First-principles data

the gas-phase reaction SeH(vinyl) → SeH + vinyl
functional: PBE0-D3(BJ)
remark: not checked against measurements
DH_298 (bond dissociation enthalpy): 305.7 kJ/mol
reaction entropy at 298 K and 1 bar: 153 J/(mol K)

gas-phase reaction ZnMe(NEt2) → Zn(NEt2) + Me
functional: ωB97M(2)//PBE0-D3(BJ)
remark: the same calculation in ωB97M-V missed its lab check
DH_298 (bond dissociation enthalpy): 326.4 kJ/mol

gas-phase reaction GaHEt2 → GaHEt + Et
functional: ωB97M-V//PBE0-D3(BJ)
remark: not checked against measurements
DH_298 (bond dissociation enthalpy): 293.2 kJ/mol
Gibbs energy change on reaction at 298 K and 1 bar: 238 kJ/mol
Gibbs energy change on reaction at 500 K and 1 bar: 198 kJ/mol
Gibbs energy change on reaction at 700 K and 1 bar: 158 kJ/mol

gas-phase reaction YCl2(NHtBu) → YCl2 + NHtBu
functional: PBE0-D3(BJ)
remark: not checked against measurements
DH_298 (bond dissociation enthalpy): 386.7 kJ/mol
reaction entropy at 298 K and 1 bar: 180 J/(mol K)

the gas-phase reaction IrCl(CO)2 → Ir(CO)2 + Cl
functional: CCSD(T)//PBE0-D3(BJ)
remark: not checked against measurements; spin-orbit coupling is treated only roughly
DH_298 (bond dissociation enthalpy): 377.0 kJ/mol

gas-phase reaction TaCl3(NH2)2 → TaCl2(NH2)2 + Cl
functional: PBE0-D3(BJ)
DH_298 (bond dissociation enthalpy): 388.9 kJ/mol
reaction entropy at 298 K and 1 bar: 148 J/(mol K)

gas-phase reaction Hf(CF3)(OMe)3 → Hf(CF3)(OMe)2 + OMe
functional: PBE0-D3(BJ)
remark: not checked against measurements; a species has a lower, rearranged form
DH_298 (bond dissociation enthalpy): 498.8 kJ/mol
reaction entropy at 298 K and 1 bar: 195 J/(mol K)

gas-phase reaction AlCl2(StBu) → AlCl2 + StBu
functional: r²SCAN-D4//PBE0-D3(BJ)
remark: not checked against measurements
DH_298 (bond dissociation enthalpy): 356.9 kJ/mol